First-principles data

r²SCAN+rVV10 predicts that glassy Ga17Ge28Se55 (remark: a learned potential made the glass; this method failed its lab check; its conductivities tend to be low) has a 100 K thermal conductivity by the Allen-Feldman (AF) method of 0.187 W/(m K), a 150 K thermal conductivity by the Allen-Feldman (AF) method of 0.203 W/(m K), a 200 K thermal conductivity by the Allen-Feldman (AF) method of 0.211 W/(m K), a 250 K thermal conductivity by the Allen-Feldman (AF) method of 0.214 W/(m K), a 400 K thermal conductivity by the Allen-Feldman (AF) method of 0.218 W/(m K) and a 500 K thermal conductivity by the Allen-Feldman (AF) method of 0.219 W/(m K).